Simulation summary

Fd-3m Si_(1−x)Se_x with x = 1.56% (7.7×10²⁰ substitutional Se atoms per cm³), neutral dopants in a periodic supercell, undoped r2SCAN lattice parameters, without SOC / LAK on r2SCAN geometries (remark: not checked against measurements; its carriers are neither clearly free nor bound) / calculated mean height above the valence band edge of the impurity band in the forbidden gap 1.09 eV / calculated lowest energy of the dopant-induced band in the gap, referenced to the top of the valence band 0.67 eV / calculated high-energy edge of the impurity band in the forbidden gap, measured from the top of the valence band 1.26 eV / filling fraction of the dopant-induced band in the gap 93 % / Se character of the in-gap impurity band 14 % / weight of the in-gap impurity band on the neighbors of Se 38 %
amorphous In-Ga oxide (In:Ga = 1:1), Ga atom (neighbours O at 1.81, 1.83, 1.83 and 1.84 Å; nearest metal Ga at 3.10 Å; 2.43 Å from the defect) at interstitial H (charge +1; as a hydroxyl; nearest metals Ga at 2.4 Å, Ga at 2.5 Å, In at 2.6 Å, In at 2.6 Å and In at 2.7 Å) / r2SCAN ΔSCF (remark: not checked against measurements; a learned potential made the glass; without the cell's charged background, about 0.2 eV higher per unit of positive charge) / Ga 2p core-level binding energy shift relative to the Ga average in the defect-free film 0.22 eV